{"compound": "VHSeS", "space_group": "R3m", "method": "HSE06", "calculated E_g^dir [eV]": 2.41, "calculated E_g^SOC [eV]": 1.38}
{"compound": "monoclinic CaGe2O5", "method": "GW (G0W0 from r2SCAN)", "calculated E_g^dir [eV]": 5.51, "Z factor at the valence band edge": 0.78, "spectral weight of the quasiparticle peak at the CBM": 0.84, "calculated E_g^SOC [eV]": 5.49, "calculated E_g^dir (with SOC) [eV]": 5.51}